Calculated properties

Compound	Space group	Functional	Result
Sr2RhPt3Sn4	P-4m2	r2SCAN meta-GGA	Sn 5p electron count per atom (filled states) 2.9; centroid of the occupied Sn 5p PDOS (EF = 0) -3.28 eV
PuCuIn5	P4/mmm	r2SCAN meta-GGA	In 5s electron count per atom (filled states) 1.1; centroid of the occupied In 5s PDOS (EF = 0) -5.64 eV; In 5p electron count per atom (filled states) 1.9; centroid of the occupied In 5p PDOS (EF = 0) -3.26 eV
TaFeIrGa	F-43m	r2SCAN meta-GGA	Ta 5d electron count per atom (filled states) 3.9; centroid of the occupied Ta 5d PDOS (EF = 0) -3.46 eV; Fe 3d electron count per atom (filled states) 6.9; centroid of the occupied Fe 3d PDOS (EF = 0) -1.95 eV; Ir 5d electron count per atom (filled states) 7.9; centroid of the occupied Ir 5d PDOS (EF = 0) -3.85 eV
HfZrTa2Si2	I4mm	r2SCAN meta-GGA	Hf 5d electron count per atom (filled states) 3.1; centroid of the occupied Hf 5d PDOS (EF = 0) -2.03 eV; Zr 4d electron count per atom (filled states) 3.1; centroid of the occupied Zr 4d PDOS (EF = 0) -1.91 eV; Ta 5d electron count per atom (filled states) 4.1; centroid of the occupied Ta 5d PDOS (EF = 0) -2.28 eV
PdCu3Ga8	Pm-3m	r2SCAN meta-GGA	Ga 4p electron count per atom (filled states) 2.1; centroid of the occupied Ga 4p PDOS (EF = 0) -3.75 eV
Sr3Mn2GaO9	P-3m1	r²SCAN+U	O 2p electron count per atom (filled states) 5.1; centroid of the occupied O 2p PDOS (EF = 0) -2.23 eV
MoSiP3O11	R-3c	r²SCAN+U	O 2p electron count per atom (filled states) 5.0; centre of gravity of the occupied O 2p states with respect to the top of the valence band -4.59 eV
ErPdPb	P-62m	r2SCAN meta-GGA	Pb 6p electron count per atom (filled states) 2.8; centroid of the occupied Pb 6p PDOS (EF = 0) -2.90 eV
HgSe	Pnma	r²SCAN+rVV10	Hg 5d electron count per atom (filled states) 9.9; centre of gravity of the occupied Hg 5d states with respect to the top of the valence band -6.89 eV; Se 4p electron count per atom (filled states) 4.9; centre of gravity of the occupied Se 4p states with respect to the top of the valence band -2.65 eV
NaSr2MnH6	Fm-3m	r2SCAN meta-GGA	Mn 3d electron count per atom (filled states) 6.4; centre of gravity of the occupied Mn 3d states with respect to the top of the valence band -0.49 eV; H 1s electron count per atom (filled states) 1.5; centre of gravity of the occupied H 1s states with respect to the top of the valence band -4.29 eV
MgTaSn	P4/nmm	r2SCAN meta-GGA	Ta 5d electron count per atom (filled states) 4.2; centroid of the occupied Ta 5d PDOS (EF = 0) -1.82 eV; Sn 5s electron count per atom (filled states) 1.5; centroid of the occupied Sn 5s PDOS (EF = 0) -7.56 eV; Sn 5p electron count per atom (filled states) 3.5; centroid of the occupied Sn 5p PDOS (EF = 0) -2.54 eV
CaPd4Si2	P42/mnm	r2SCAN meta-GGA	Pd 4d electron count per atom (filled states) 9.3; centroid of the occupied Pd 4d PDOS (EF = 0) -3.58 eV; Si 3p electron count per atom (filled states) 2.9; centroid of the occupied Si 3p PDOS (EF = 0) -3.84 eV
NdCrGe3	P6_3/mmc	r2SCAN meta-GGA	Ge 4p electron count per atom (filled states) 2.8; centroid of the occupied Ge 4p PDOS (EF = 0) -3.65 eV
Sr4Fe4O11	Pnnm	r²SCAN+U	Fe 3d electron count per atom (filled states) 5.7; centre of gravity of the occupied Fe 3d states with respect to the top of the valence band -5.83 eV; O 2p electron count per atom (filled states) 5.2; centre of gravity of the occupied O 2p states with respect to the top of the valence band -2.68 eV
YAu2Sb	R3m	r2SCAN meta-GGA	Y 4d electron count per atom (filled states) 2.1; centroid of the occupied Y 4d PDOS (EF = 0) -2.95 eV; Au 5d electron count per atom (filled states) 9.7; centroid of the occupied Au 5d PDOS (EF = 0) -4.70 eV; Sb 5s electron count per atom (filled states) 1.7; centroid of the occupied Sb 5s PDOS (EF = 0) -9.63 eV
Eu3SiO6	Cmc2_1	r2SCAN meta-GGA	O 2p electron count per atom (filled states) 4.9; centroid of the occupied O 2p PDOS (EF = 0) -4.02 eV
Rb2H4TeO6	C2/c	r²SCAN+rVV10	Rb 4p electron count per atom (filled states) 6.0; centre of gravity of the occupied Rb 4p states with respect to the top of the valence band -8.65 eV; H 1s electron count per atom (filled states) 0.3; centre of gravity of the occupied H 1s states with respect to the top of the valence band -5.71 eV; Te 5s electron count per atom (filled states) 0.7; centre of gravity of the occupied Te 5s states with respect to the top of the valence band -9.51 eV
HfCoPdGa	F-43m	r2SCAN meta-GGA	Hf 5d electron count per atom (filled states) 3.1; centroid of the occupied Hf 5d PDOS (EF = 0) -3.02 eV; Co 3d electron count per atom (filled states) 7.8; centroid of the occupied Co 3d PDOS (EF = 0) -2.53 eV; Pd 4d electron count per atom (filled states) 9.1; centroid of the occupied Pd 4d PDOS (EF = 0) -4.29 eV
CdAmTiSbO7	Imma	r2SCAN meta-GGA	O 2p electron count per atom (filled states) 5.0; centre of gravity of the occupied O 2p states with respect to the top of the valence band -4.57 eV
Pt5B2	C2/c	r2SCAN meta-GGA	Pt 5d electron count per atom (filled states) 8.9; centroid of the occupied Pt 5d PDOS (EF = 0) -3.69 eV; B 2p electron count per atom (filled states) 2.5; centroid of the occupied B 2p PDOS (EF = 0) -5.77 eV
Ag2FeGaO4	P-3m1	r²SCAN+U	Ga 4p electron count per atom (filled states) 0.7; centre of gravity of the occupied Ga 4p states with respect to the top of the valence band -4.49 eV; O 2p electron count per atom (filled states) 5.1; centre of gravity of the occupied O 2p states with respect to the top of the valence band -3.56 eV
La7CuBr12	R-3	r²SCAN+rVV10	Br 4p electron count per atom (filled states) 5.3; centroid of the occupied Br 4p PDOS (EF = 0) -5.08 eV
SrMn2P4	I4/mmm	r2SCAN meta-GGA	Mn 3d electron count per atom (filled states) 5.9; centroid of the occupied Mn 3d PDOS (EF = 0) -2.45 eV; P 3p electron count per atom (filled states) 3.8; centroid of the occupied P 3p PDOS (EF = 0) -4.42 eV
RhAsS4	C2/m	r²SCAN+rVV10	Rh 4d electron count per atom (filled states) 7.8; centre of gravity of the occupied Rh 4d states with respect to the top of the valence band -2.72 eV; As 4s electron count per atom (filled states) 1.6; centre of gravity of the occupied As 4s states with respect to the top of the valence band -11.86 eV; As 4p electron count per atom (filled states) 2.7; S 3p electron count per atom (filled states) 4.4
HfIrPdZn	F-43m	r2SCAN meta-GGA	Zn 3d electron count per atom (filled states) 10; centroid of the occupied Zn 3d PDOS (EF = 0) -7.39 eV
LaRhZn	C2/m	r2SCAN meta-GGA	Zn 3d electron count per atom (filled states) 10; centroid of the occupied Zn 3d PDOS (EF = 0) -7.24 eV
BaNi5Ge3	Cmcm	r2SCAN meta-GGA	Ba 5p electron count per atom (filled states) 5.9; centroid of the occupied Ba 5p PDOS (EF = 0) -13.20 eV; Ni 3d electron count per atom (filled states) 8.9; centroid of the occupied Ni 3d PDOS (EF = 0) -1.94 eV; Ge 4s electron count per atom (filled states) 1.5; centroid of the occupied Ge 4s PDOS (EF = 0) -9.15 eV
CsPaTeO6	Imma	r2SCAN meta-GGA	Te 5s electron count per atom (filled states) 0.7; centre of gravity of the occupied Te 5s states with respect to the top of the valence band -9.62 eV; Te 5p electron count per atom (filled states) 1.2; centre of gravity of the occupied Te 5p states with respect to the top of the valence band -5.42 eV; O 2p electron count per atom (filled states) 4.8; centre of gravity of the occupied O 2p states with respect to the top of the valence band -2.20 eV
Zn2FeWO6	P1	r²SCAN+U	O 2p electron count per atom (filled states) 5.1; centre of gravity of the occupied O 2p states with respect to the top of the valence band -4.35 eV
Rb3Ba2UTe6	C2/m	r²SCAN+rVV10	Rb 4p electron count per atom (filled states) 6.0; centre of gravity of the occupied Rb 4p states with respect to the top of the valence band -10.73 eV; Ba 5p electron count per atom (filled states) 6.0; centre of gravity of the occupied Ba 5p states with respect to the top of the valence band -12.52 eV; U 6d electron count per atom (filled states) 2.6; U 5f electron count per atom (filled states) 2.9
Mg2NiPt	I4/mmm	r2SCAN meta-GGA	Ni 3d electron count per atom (filled states) 9.1; centroid of the occupied Ni 3d PDOS (EF = 0) -1.40 eV; Pt 5d electron count per atom (filled states) 9.4; centroid of the occupied Pt 5d PDOS (EF = 0) -3.56 eV
LaNiIrSn2	P4/nmm	r2SCAN meta-GGA	Ir 5d electron count per atom (filled states) 8.1; centroid of the occupied Ir 5d PDOS (EF = 0) -2.69 eV; Sn 5s electron count per atom (filled states) 1.3; centroid of the occupied Sn 5s PDOS (EF = 0) -7.93 eV; Sn 5p electron count per atom (filled states) 2.8; centroid of the occupied Sn 5p PDOS (EF = 0) -3.23 eV